Sc2MgTiO (P4/mmm)
functional: DFT (r2SCAN)
field gradient Vzz (O): 0.98 ×10²¹ V/m²
field gradient's asymmetry (O): 0.00
quadrupole coupling size (O): 0.606 MHz
highest NQR line (O): 0.182 MHz

LaHBrF (R-3m)
functional: r²SCAN+rVV10
field gradient Vzz (F): 0.62 ×10²¹ V/m²
field gradient's asymmetry (F): 0.00